Calculated properties

monoclinic AlNbO4 (100) (space group C2/m), top layer O, then Nb, from the bulk band edges by r2SCAN → electron affinity 6.37 eV
UFe3B2 (10-10) (space group P6/mmm), top layer UFe, then B by r2SCAN → work function 3.90 eV
beta-Si3N4 (space group P63/m), Fe on Si's site by r2SCAN with HSE06 band edges → transition level above valence band (+1/0) 0.49 eV, transition level below conduction band (+1/0) 5.28 eV, transition level above valence band (0/-1) 1.24 eV, transition level below conduction band (0/-1) 4.53 eV, transition level above valence band (-1/-2) 4.03 eV, transition level below conduction band (-1/-2) 1.74 eV
HfMn2 (10-11) (space group P63/mmc), top layer a half-occupied layer of Mn, then 2 Mn by r2SCAN → surface energy 2.29 J/m2
BaCuIn2 (space group Cmcm), neutral In vacancy defect (v_In), In-rich conditions by r2SCAN → unrelaxed formation energy 1.65 eV, change of net moment 0.0 μB
B20 RuGe (space group P213), In on Ge's site by DD-RSH-CAM → transition level above valence band (0/-1) 0.00 eV, transition level below conduction band (0/-1) 0.35 eV
C6H6O4 (10-1) (space group P21/m), top layer O (out of CO2), then O, H, CO (out of CO2) and C2H, from the bulk band edges by r2SCAN+rVV10 → electron affinity 3.30 eV
SrZn5 (101) (space group Pnma), top layer Sr, then Zn by r2SCAN → outer atoms move out from slab middle (Sr) -0.14 Å